Calculated properties

| compound | symmetry | system | method | remark | result |
|---|---|---|---|---|---|
| monoclinic gallium(III) oxide | - | defect pair of nitrogen on the oxygen site and carbon on the oxygen site (N_O–C_O), charge 0, spin 1/2, on the O site with 3 Ga at a mean 1.87 Å and the O site with 3 Ga at a mean 1.87 Å, about Cs symmetry, nucleus: N with 1 C at 1.43 Å and 3 Ga at 1.97 to 2.06 Å, part of the defect, 1.43 Å from the atom with the most spin | HSE06 | this charge is never the stable one; the sign means little, as η is near 1 | CQ(¹⁴N) -1.89 MHz; η_EFG 0.90 |
| gas-phase dissociation Si(OEt)⁻ → Si + OEt⁻ | - | - | ωB97M-V//ωB97X-D3(BJ) | not checked against measurements | reaction energy for dissociation at 0 K 3.33 eV |
| otherwise bare Si(001)-2×1 surface with rebonded SB-type steps | - | reaction SiH2Cl* → SiHCl* + H* (decomposition of an adsorbed fragment; the group's H moves to a surface Si atom that is two bonds from its site, and its Si atom bonds to a surface Si atom that is bonded to its site) at two neighbouring rebonded atoms at a step's foot (Si-SiH2Cl and Si-Cl), 4.73 nm² cell | HSE06-D3(BJ)//r2SCAN+rVV10 | r2SCAN+rVV10 missed its lab check on barriers; a bare dimer is flat rather than buckled in some state; the steps were kept buckled, though a level form with spins is lower in some methods | barrier height 0.79 eV; energy barrier of the reverse step 1.51 eV; overall barrier height, largest energy difference between any state and a later, higher one 0.79 eV |
| pair of neutral Xe and Cs atoms in vacuum | - | lowest electronic state found | scalar-relativistic r2SCAN | - | HOMO energy at 2.4 Å -2.20 eV; HOMO energy at 2.6 Å -2.16 eV; HOMO energy at 2.8 Å -2.14 eV; HOMO energy at 3 Å -2.13 eV; HOMO energy at 3.25 Å -2.14 eV; HOMO energy at 3.5 Å -2.16 eV |
| P42/nmc-phase ZrO2 whose cation sites are 6.25% Ca and whose O sites are 3.12% vacant, the vacancies compensating the dopant | - | stress-free, one quasi-random Zr30Ca2O62 cell | HSE06 | not checked against measurements; the tetragonal cell is distorted, and is tetragonal only on average; the cell is held, and may deform if free | mean high-frequency relative permittivity 4.59 |
| breaking of the H–O bond of surface-bound OH, giving H* and O*, on Ru(10-15) predosed to 8.9 O per nm² | - | 1.35 nm² cell | harmonic transition-state theory on r2SCAN+rVV10//rev-vdW-DF2 | the same calculation in rev-vdW-DF2 missed its lab check on clean surfaces' barriers; the layer rearranges into a higher form than its reference, and a lower one may exist; the barrier may be too high, as the path starts above the reactants' lowest state; the search may have missed a lower arrangement of the layer | log10 of the forward rate constant in s⁻¹ at 200 °C -1.0; log10 of the forward rate constant in s⁻¹ at 300 °C 1.4; log10 of the forward rate constant in s⁻¹ at 400 °C 3.1; log10 of the reverse reaction rate per site in s⁻¹ at unit coverages and 300 °C 6.9 |
| pristine surface of amorphous InGaZnO4 | - | Si atom (bonded to N and 3 C; one of 2 alike) of intact adsorbed SiMe3(NHSiMe3), coverage 0.86 per nm² | r2SCAN ΔSCF on r2SCAN+rVV10 geometries | its lab check passed, but had no case like this; one small patch, and a learned potential made the glass; a bond of the surface opens | Si 2p3/2 BE (vs. E_vac of the adsorbate-free surface, one-point calibration to experiment) 106.69 eV |
| AlN(10-10), with one OH on each top Al and one H on each top N, after adsorbing 1.1 HCl per nm² | - | 0.93 nm² cell | HSE06//r2SCAN+rVV10 | the starting surface has a lower form | E_VBM − E_vac for the upper half of the slab -7.89 eV; lowest unoccupied state in the upper half of the slab, referenced to the vacuum level -2.00 eV |
| indium(III) phosphide | F-43m | 90° partial dislocation of Shockley type, Burgers vector 1/6⟨112⟩, line along ⟨110⟩, glide plane (111), core structure: glide set, with the single-period reconstruction, dipole array with cores 20 Å apart | dielectric-dependent r2SCAN hybrid on r2SCAN geometries | the same calculation in HSE06 missed its lab check | highest occupied level relative to the bulk VBM, over both cores (bulk band gap 1.5 eV) 0.60 eV; E_LUMO − E_VBM(bulk), lowest over both cores (bulk Eg = 1.5 eV) 1.35 eV |
| a-SiO2 with F at an areal density of 4.1 × 10¹⁴ cm⁻² | - | etch step (*O)SiF3 + HF(g) → *OH + SiF4(g) (HF breaking the last Si-O back bond; once the site has reacted with 1 HF), at the Si that starts bonded to F at 1.56, F at 1.57, F at 1.57 and O at 1.61 Å, whose 1.61 Å bond breaks, 1.45 nm² cell | r2SCAN+rVV10 | one patch of a glass that a learned potential made; one site of one small amorphous model; the surface is metastable, as it has a lower form | Si-F distance at the transition state (a bond that the reaction forms) 1.83 Å; O-H distance at the transition state (a bond that the reaction forms) 1.16 Å; fluorine–hydrogen separation in the transition state for the bond that breaks 1.21 angstrom; silicon–oxygen separation in the transition state for the bond that breaks 1.78 angstrom; lower limit of the transition-state imaginary vibrational frequency 734 cm⁻¹ |
| non-crystalline Ta2O5 with 4.7 surface OH groups per square nanometer | - | reaction O-H* + Hf(MeCp)2Me(OMe) → O-Hf(MeCp)2Me* + MeOH (Hf(MeCp)2Me(OMe) = methoxo(methyl)bis(methylcyclopentadienyl)hafnium), 1.27 nm² cell | rev-vdW-DF2//r2SCAN+rVV10 | r2SCAN+rVV10 missed its lab check on barriers; one patch of a glass that a learned potential made; the slab has a lower form | ΔETS (vs. separated reactants) -0.97 eV |
| an N dangling bond (backed by two Ga and one Al) near the interface of SiO2 on the polar faces of Al0.25Ga0.75N | - | 0.8 Å into the Al0.25Ga0.75N from interface 2, the N face, (000-1), of Al0.25Ga0.75N against SiO2, total charge 0, reaction: N• + H2 → N-H + H | HSE06 | one path at one site in one model; the start is hardly a minimum; the reactants have a lower arrangement; not checked against measurements | initial-state energy relative to the isolated neutral dangling bond and gas-phase H2 0.63 eV |
| the gas-phase dissociation GeHFCl → GeHF + Cl | - | - | r2SCAN-D4//ωB97X-D3(BJ) | not checked against measurements | bond cleavage energy at 0 K 2.81 eV |
| 5-cation-layer unsupported (011) slab of polar Pmn2_1 HfO2 | - | indexed on a 3.4 × 5.1 × 3.8 Å cell, in-plane lattice relaxed, with areas as cut, bare, faces named by its polarization as cut | LDA on r2SCAN+rVV10 geometries | not checked against measurements | energy of the parent bulk crystal relative to the bulk monoclinic (P21/c) phase 101.0 meV per cation |
| aqueous cleavage of the Sn-O bond of Sn(OH)3-OGa(OH)2(H2O) (a cluster model of an oxide of In, Ga, Zn or Sn, such as IGZO or ITO) by oxalic acid | - | 3 further explicit waters, etchant at 1 mol/L, a path on which the metal first binds the new group | ωB97M-V/C-PCM//B3LYP-D4 | this method missed its lab check; the change with temperature is unreliable; the metal has fewer neighbors than in many solids, so may react far more easily than its film; the metal may hold too few waters; ωB97M-V's barriers on metals are below measured ones; forms with a further bridge, which can be much lower, were left out | lg(k/s⁻¹) per bond from Eyring theory at 80 °C and c(etchant) = 1 mol/L 3.4 |
| fully strained (unrelaxed in-plane) epitaxial Al layer on Nb(100) | - | - | rev-vdW-DF2 | the same calculation in r2SCAN+rVV10 missed its lab check on wetting | ΔEf (ML 1) per atom vs. unstrained bulk metal, negative for wetting -1.24 eV; differential formation energy per atom of monolayer 2 (reference: unstrained bulk metal) 0.19 eV; differential formation energy per atom of monolayer 3 (reference: unstrained bulk metal) -0.11 eV; Δγ = (EML/sub − E_sub − N E_bulk)/A -1.83 J m-2; −E_ads per atom for the first monolayer, relative to free atoms (positive = bound) 4.58 eV; energy cost per atom of placing the first monolayer in the second layer, with the substrate's top layer above it 1.21 eV |